DFT results

ZrC (zirconium carbide) (space group Fm-3m), vacancy-mediated migration of Bi, Zr-site substitutional–vacancy pair, vacancy also on the Zr site by RPBE on r2SCAN geometries (remark: not checked against measurements) → binding energy of the solute–vacancy pair (positive values mean binding) 3.24 eV